Simulation summary

Al(111) + 8.2 H nm⁻² (terrace), etch step *AlH2 + *H → AlH3(g) (the Al is an adatom, and takes H from the terrace), cell area 1.10 nm² by r2SCAN+rVV10 (remark: other bonds change too) => Al-H separation at the saddle point (bond formed in the reaction) 2.67 Å, Al-H distance at the transition state, a bond that the reaction breaks, shorter of two 1.62 Å, r‡(Al-H), longer of two cleaved bonds 3.49 Å, lower bound on the barrier's imaginary frequency along the reaction coordinate at the transition state 197 1/cm
SiO$_{2}$(101) surface (α-cristobalite) bearing 4.9 OH/nm² as single silanols, reaction O-AlEt2* → O-AlHEt* + CH2=CH2 (β-hydride elimination; following O-H* + AlEt3 → O-AlEt2* + C2H6; the grafted Al is bonded to one O and one OH of the surface), surface supercell of 1.63 nm² by r2SCAN+rVV10 => d(Al–H) at the TS (bond formed) 1.68 Å, d(C–H) at the TS (bond cleaved) 1.71 Å, d(Al–C) at the TS (bond cleaved) 2.08 Å, lower bound on the size of the imaginary frequency along the reaction coordinate at the TS 645 1/cm